Q: What does WC give for hexagonal ScBr2I [P63/mmc, No. 194] (remark: doubtful: it includes the strain energy of another functional's geometry)?
A: The formation energy is -1.3 eV/atom.

Q: What does DFT-PBEsol give for hexagonal tungsten titanium carbide W2Ti3C5 [P-6m2, No. 187]?
A: The formation energy is -0.2 eV/atom.

Q: What does DFT (LDA) give for orthorhombic francium gold selenide FrAuSe [Cmcm, No. 63]?
A: The formation energy is -0.7 eV/atom.

Task: estimate the DFT (LDA) result for YLaAgCu [F-43m].
Answer: formation energy -0.2 eV/atom

Task: estimate the vdW-DF2 result for monoclinic Cd6Se4TeS [Cm, No. 8] (remark: doubtful: it includes the strain energy of another functional's geometry).
Answer: formation energy -0.6 eV/atom

Q: What does SG4 give for hexagonal niobium ruthenium germanide NbRuGe [P-6m2, No. 187]?
A: The formation energy is -0.5 eV/atom.

Task: estimate the DFT-r2SCAN result for tetragonal B3N2P [I-4m2, No. 119].
Answer: formation energy -0.6 eV/atom

Q: What does DFT-r2SCAN give for orthorhombic GaBNP [Pmc21, No. 26]?
A: The formation energy is -0.4 eV/atom.

Task: estimate the RPA@r²SCAN result for orthorhombic niobium silicide NbSi [Cmcm, No. 63].
Answer: formation energy -0.5 eV/atom

Task: estimate the PET-OMat-S (machine-learned potential) result for rhombohedral bismuth gold telluride BiAuTe2 [R-3m, No. 166].
Answer: formation energy -0.1 eV/atom

Task: estimate the PET-OMAD-S (machine-learned potential) result for orthorhombic cadmium mercury zinc selenide CdHg3ZnSe5 [Imm2, No. 44].
Answer: formation energy -0.4 eV/atom

Task: estimate the DFT-PBEsol result for tetragonal AgLuOSe [P4/nmm, No. 129].
Answer: formation energy -1.9 eV/atom